Simulation summary

Calculations on Mn4Fe2InGa in Pmmm, no. 47 (on the lattice of Mn4Fe2AlGa) with GGA-PBEsol yield a net moment of 1.4 μB per atom.
With r2SCAN+SOC, we obtain for CsCl-type cobalt monosilicide (-3% biaxial strain in the (001) plane) a net moment of 0.3 μB per atom.
Calculations on WTiV2O8 in Cm, no. 8 with r²SCAN yield a net moment of 0.3 μB per atom.
Calculations on Cr2GaN in R3m, no. 160 (spins ferromagnetic) with WC yield a net moment of 0.0 μB per atom.
Calculations on TiV2NbO8 in P2/m with GGA-PBEsol yield a net moment of 0.2 μB per atom.
Calculations on Ti2CoAu in P4/mmm, no. 123 with PBEsol+SOC yield a net moment of 0.2 μB per atom.
Calculations on Mg2Pt9Ir in P4/mmm with GGA-PBEsol (remark: doubtful) yield a net moment of 0.1 μB per atom.
Calculations on VSn3S5Se3 in Cm, no. 8 with optB88-vdW yield a net moment of 0.1 μB per atom.
With r²SCAN, we obtain for Mn2Co5Pt in P4mm (+2% biaxial strain in the (110) plane) a net moment of 2.1 μB per atom.
Calculations on Ca2Ti2As2OCl2 in I4/mmm, no. 139 with r²SCAN yield a net moment of 0.2 μB per atom.
Calculations on MnNiSeS3 in Cm, no. 8 with r2SCAN+rVV10 yield a net moment of 0.4 μB per atom.
Calculations on Ru3Ge in Fm-3m, no. 225 with WC yield a net moment of 0.4 μB per atom.